Simulation summary

* Ca4MgS5 in No. 71: r2SCAN meta-GGA (remark: doubtful) electron effective mass 0.43 m_e
* (0001) ZrCu3 surface in No. 194, 8.4 Å film: HISS (remark: doubtful: it includes the strain energy of another functional's geometry) specific surface energy 1.8 J/m2
* (1 0 0) Sc3SnO surface in No. 127, 12.3 Å film: MGGAC DOS within ~0.2 eV of EF 0.766 states/eV per atom
* (1 0 0) CrB-type NdPt surface, 5.8 Å film: DFT (PBEsol) E_vac − EF 3.2 eV
* Li2MgSnS4 in No. 7: r2SCAN meta-GGA average distance between S and its 4 nearest neighbours 2.436 angstrom
* (0 0 1) La2GaTe surface in No. 63, 13.1 Å film: SevenNet-l3i5 (machine-learned potential) specific surface energy 0.5 J/m2
* Al2SbBi, (110) film, about 9 Å thick: HSE06 hybrid DFT calculated minimum vertical band gap 1.587 eV
* MnRuCoSi in No. 216, Co_Ru^{×}, 32-atom cell, from the pure elements: SevenNet-l3i5 (machine-learned potential) ΔEf 0.1 eV
* Ti3GeO8 in Cmmm: r2SCAN meta-GGA calculated largest Eg near the Fermi energy 1.958 eV, calculated gap between the highest occupied and lowest unoccupied levels 1.958 eV
* (0 1 0) ordered Mg0.2Cd0.8Se0.2Te0.8 surface in No. 8, 9.1 Å film: DFT (PBEsol) calculated minimum vertical band gap 1.595 eV
* ordered Ta0.4Nb0.6Ru in No. 10, Ti_Ta, 1 in 6: DFT (PBEsol) energy of substitution -0.6 eV
* HfTa2Pt2S10 in P-1, As substituting for S (next to 1 Hf and 2 Ta), 1 in 20: r2SCAN+D3(BJ) energy of substitution 1.8 eV
* MgTiZn in No. 129, Ca_Mg, 1 in 8: DFT (PBEsol) DOS within ~0.4 eV of EF 0.787 states/eV per atom
* AgCu2SbSe4 in No. 121: BEEF-vdW DOS within ~0.4 eV of EF 0.282 states/eV per atom
* YI3, Hf substituting for Y in a sheet, 1 in 8: DFT (PBEsol) VBM depth below vacuum 4.0 eV
* Sc3MnAl3Si2 in No. 189: HSE06 hybrid DFT (remark: not the ground state) calculated bandgap energy 0.0 eV
* CuCd2GaS4 in No. 8, Ge_Ga, 1 in 4: DFT (PBEsol) (remark: doubtful) total magnetic moment per cell 0.333 μB, maximum site-projected spin moment 0.054 μB
* LuCd, (110) film, about 13 Å thick: HISS+SOC DOS within ~0.2 eV of EF 0.547 states/eV per atom
* (1 1 0) TiAu3Zn2 surface in No. 123, 10.8 Å film: WC magnetic moment per atom 0.2 μB/atom
* (0 0 1) Sr2PdIn2 surface in No. 12, 11.0 Å film: DFT (PBEsol) (remark: doubtful) DOS within ~0.2 eV of EF 0.761 states/eV per atom
* Sc2Se3 in No. 148, Hf_Sc (site 3 of 3), 1 in 16: SCAN+rVV10 (remark: doubtful) total magnetic moment per cell 0.958 μB
* (0 1 0) NbWMo4 surface in No. 35, 6.7 Å film: HSE06 hybrid DFT (remark: doubtful: it includes the strain energy of another functional's geometry) specific surface energy 3.3 J/m2
* (0 0 1) Ta2WGe6 surface in No. 21, 20.1 Å film: HSE06 hybrid DFT DOS within ~0.2 eV of EF 0.381 states/eV per atom
* NbFe4B2 in Cmmm, (100) surface, 5.0 Å film: HSE12s DOS within ~0.2 eV of EF 0.405 states/eV per atom, electron spin polarization in an energy window around EF 14.55 %, maximum site-projected spin moment 3.314 μB
* anti-ThCr2Si2-type La2BiO2, Y_Bi, 1 in 5: PET-OMAD-S (machine-learned potential) energy of substitution 0.8 eV
* V8Mo3 in C2/m: r2SCAN meta-GGA minimum distance between any two atoms 2.504 angstrom
* Ba2SeH2 in No. 164: r2SCAN meta-GGA direction-averaged hole mass mh (harmonic mean) 0.709 m_e
* MgMnO2 in P21/m: r2SCAN meta-GGA a-axis lattice constant 7.428 angstrom, unit cell dimension b 3.053 angstrom, c-axis lattice parameter 7.517 angstrom
* (11-20) Sr2PtAl surface in No. 160, 10.8 Å film: MACE-MPA-0 (machine-learned potential) specific surface energy 0.5 J/m2
* VGeO4 in No. 109: MACE-MPA-0 (machine-learned potential) V/N 10 Å^3/atom
* Zr4AuGa in No. 124: BEEF-vdW DOS within ~0.4 eV of EF 1.220 states/eV per atom
* URhAl in No. 189, Ni_Rh (next to 6 Al and 3 U), 1 in 9: r2SCAN meta-GGA (remark: doubtful) energy of substitution 0.9 eV